| Crystal | Case | Theory | Remark | Zn 2p3/2 chemical shift referenced to the substrate's own Zn 2p3/2 line [eV] | Initial-state contribution to the Zn 2p3/2 core-level shift relative to the substrate peak [eV] |
|---|---|---|---|---|---|
| hydroxylated wurtzite ZnO(0001), with 5.6 bridging OH per nm² | surface Zn atom (bonded to 4 O; 1.3 Å below the adsorbate-free surface's top heavy atom) beside intact adsorbed iPrOH, coverage 0.92 per nm² | r2SCAN ΔSCF on r2SCAN+rVV10 geometries | the slab has an unscreened polarization field; the slab's own field lowers the top's lines by roughly 0.2 eV against the substrate's; at best metastable, as a reacted form is lower; a bond of the surface opens | 0.66 | 0.44 |